DFT results

| Crystal | Space group | System | Functional | Calculated energy band gap [eV] | measured |
|---|---|---|---|---|---|
| GaAl3As2P2 | Pm | -4.5% uniaxial strain along [010], other dimensions held | PBEsol | 0.88 | - |
| Fe5Sn | Cmmm | on the lattice of Fe5Ge | PBEsol+DMFT | 0.00 | - |
| TiZnIn2 | P4/mmm | - | HSE03 | 0.00 | - |
| Cu | Fm-3m | - | vdW-DF-cx | 0.00 | band gap 0 eV (a metal, no gap) |
| VZnGa | P63/mmc | at 3 GPa | OFR2 | 0.00 | - |
| GeFBr | C2/m | - | HSE06 | 3.58 | - |
| Ru2CoSi | F-43m | on the lattice of Fe2CoSi | HSEsol | 0.00 | - |
| C20H16Br2 | P-1 | at 1.5 GPa | DD-r2SCANH | 5.24 | - |
| BaPbSn2O6 | Amm2 | - | LDA | 1.03 | - |
| wurtz-stannite MgCu2SiSe4 | - | - | HSE06 | 2.15 | - |
| Cu2TiO4 | Fd-3m | - | WC | 0.00 | - |
| CuCo5 | Cmmm | +2.25% biaxial strain in the (100) plane, other dimensions held | HSE06 | 0.00 | - |
| ScSb3Se4Te2 | Cm | - | mTASK | 1.20 | - |
| C4H5N3O5 | P-1 | +1.5% biaxial strain in the (001) plane | DSH | 5.61 | - |
| C12H12S4 | P21/c | at 6 GPa | optB88-vdW | 0.91 | - |
| Sr2SnI6 | R-3m | at 1 GPa | r2SCAN+D3(BJ) | 2.12 | - |